crystal, symmetry, case, method, remark, result
Co-Ru-Al compound Co₂RuAl₃, "P4/mmm, no. 123", -, mBEEF, -, mean density of states in a window of roughly ±0.2 eV centred on E_F 0.311 states/eV per atom
La2PdAgGe2, P-6m2, -, PBEsol, -, mean density of states in a window of roughly ±0.2 eV centred on E_F 0.768 states/eV per atom; Voigt–Reuss–Hill shear modulus 30.54 GPa; Hill Young's modulus E_H 81.66 GPa; C11 149.8 GPa; C12 87.31 GPa; C13 62.61 GPa
Ta-W-Ru compound TaWRu, "Amm2, no. 38", -, HSE06, -, mean density of states in a window of roughly ±0.2 eV centred on E_F 0.607 states/eV per atom
FeSi₂ (iron silicide), "Fm-3m, no. 225", +3.6% biaxial strain in the (001) plane, r2SCAN, -, mean density of states in a window of roughly ±0.2 eV centred on E_F 0.816 states/eV per atom; average electron speed at the Fermi level 4.303 10⁵ m/s; elastic strain energy 15.31 meV per atom; average in-plane stress (tensile positive) 6.369 GPa
ScNi2P2, P-3m1, -, WC, "doubtful: the average over energy may be far from the value at the Fermi level itself, and can even change the other way", mean density of states in a window of roughly ±0.2 eV centred on E_F 0.768 states/eV per atom
Y2Mn2CoNiGe4, C222, -, r²SCAN+rVV10, -, mean density of states in a window of roughly ±0.2 eV centred on E_F 0.408 states/eV per atom; spin polarization near the Fermi level 8.01 %; largest local magnetic moment (spin contribution) 3.553 Bohr magnetons
MgAgZn, P-6m2, -, LDA (VWN), -, mean density of states in a window of roughly ±0.2 eV centred on E_F 0.276 states/eV per atom; average electron speed at the Fermi level 10.64 10⁵ m/s
ScHf₂N₂ (scandium hafnium nitride), "Immm, no. 71", on the lattice of ScTi2N2, r²SCAN-L, -, mean density of states in a window of roughly ±0.2 eV centred on E_F 0.517 states/eV per atom
Sr-Mg-Sn-Al compound SrMgSn₂Al, "I-4m2, no. 119", -, LDA, -, mean density of states in a window of roughly ±0.2 eV centred on E_F 0.347 states/eV per atom
Ba2NbO4, I4/mmm, -, PBEsol, -, mean density of states in a window of roughly ±0.2 eV centred on E_F 0.388 states/eV per atom; Voigt–Reuss–Hill shear modulus 56.41 GPa; Hill Young's modulus E_H 147.3 GPa; C11 244.1 GPa; C12 66.28 GPa; C13 76.97 GPa
Ta-Sn compound TaSn, "P2₁3, no. 198", -, TM, -, mean density of states in a window of roughly ±0.2 eV centred on E_F 0.361 states/eV per atom
Y₂AlSi₂ (yttrium aluminum silicide), "Immm, no. 71", -1% biaxial strain in the (001) plane, HSE06, -, mean density of states in a window of roughly ±0.2 eV centred on E_F 0.355 states/eV per atom; elastic strain energy 2.221 meV per atom; average in-plane stress (tensile positive) -1.852 GPa
Zr₄InSiN₂, "P-6m2, no. 187", -, r2SCAN, -, mean density of states in a window of roughly ±0.2 eV centred on E_F 0.380 states/eV per atom
Cu₂HgPbS₂Te₂, "Fmm2, no. 42", -, HISS, -, mean density of states in a window of roughly ±0.2 eV centred on E_F 0.024 states/eV per atom
Y-Ni-Ag compound Y₂NiAg, "Amm2, no. 38", +2.25% shear strain between [001] and [100], r²SCAN+rVV10, -, mean density of states in a window of roughly ±0.2 eV centred on E_F 0.628 states/eV per atom; average electron speed at the Fermi level 4.145 10⁵ m/s; elastic strain energy 0.932 meV per atom; shear stress 0.596 GPa
ZrPdGe (zirconium palladium germanide), "P-62m, no. 189", -, HSE06, -, mean density of states in a window of roughly ±0.2 eV centred on E_F 0.183 states/eV per atom
ordered Sn₀.₃₇₅Ge₀.₂₅Si₀.₃₇₅, "P3m1, no. 156", -, r2SCAN, -, mean density of states in a window of roughly ±0.2 eV centred on E_F 0.146 states/eV per atom
Fe-Ir compound FeIr₇, "Fm-3m, no. 225", -, HSE06, not the ground state, mean density of states in a window of roughly ±0.2 eV centred on E_F 0.636 states/eV per atom; spin polarization near the Fermi level -1.94 %; Voigt–Reuss–Hill shear modulus 226.3 GPa; Hill Young's modulus E_H 561.0 GPa; C11 587.6 GPa; C12 245.2 GPa
Zr-Ag-Cu compound Zr₂AgCu, "P4mm, no. 99", -, PBEsol, -, mean density of states in a window of roughly ±0.2 eV centred on E_F 0.573 states/eV per atom; average electron speed at the Fermi level 4.880 10⁵ m/s; Voigt–Reuss–Hill shear modulus 52.01 GPa; Hill Young's modulus E_H 137.0 GPa; C11 169.9 GPa; C12 93.67 GPa
GaInNAs, "Pmn2₁, no. 31", "-3% biaxial strain in the (001) plane, other dimensions held", HSE06, -, mean density of states in a window of roughly ±0.2 eV centred on E_F 0.011 states/eV per atom; elastic strain energy 24.88 meV per atom; average in-plane stress (tensile positive) -7.592 GPa
Hf-Ti-Ag compound HfTi₂Ag₃, "P4/mmm, no. 123", on the lattice of HfTi2Zn3, PBEsol, -, mean density of states in a window of roughly ±0.2 eV centred on E_F 1.131 states/eV per atom; spin polarization near the Fermi level 10.46 %; largest local magnetic moment (spin contribution) 0.609 Bohr magnetons
In₂Au₃P₅ (indium gold phosphide), "R3m, no. 160", -, r2SCAN, -, mean density of states in a window of roughly ±0.2 eV centred on E_F 0.511 states/eV per atom; Voigt–Reuss–Hill shear modulus 9.75 GPa; Hill Young's modulus E_H 28.14 GPa; C11 111.2 GPa; C12 77.68 GPa; C13 66.93 GPa
cubic perovskite BaNbO₃, "Pm-3m, no. 221", -, PBEsol, -, mean density of states in a window of roughly ±0.2 eV centred on E_F 0.243 states/eV per atom
YPdAs (yttrium palladium arsenide), "P6₃mc, no. 186", -, LDA, -, mean density of states in a window of roughly ±0.2 eV centred on E_F 0.167 states/eV per atom